Calculated properties

Crystal; Theory; Remark; Gibbs adsorption energy within the harmonic approximation at 200 °C and 10 Pa [eV]; Gibbs adsorption energy within the harmonic approximation at 300 °C and 10 Pa [eV]; Gibbs adsorption energy within the harmonic approximation at 400 °C and 10 Pa [eV]
CF2O adsorbed on the Mo (110) facet; r²SCAN+rVV10//rev-vdW-DF2; "the same calculation in rev-vdW-DF2 missed its lab check on binding energies; some starts fell apart, so it may be short-lived"; -0.46; -0.20; 0.05
HCN adsorbed on Mo/Si-terminated tetragonal MoSi2(110); r²SCAN+rVV10//rev-vdW-DF2; the same calculation in rev-vdW-DF2 missed its lab check on binding energies; -1.08; -0.81; -0.55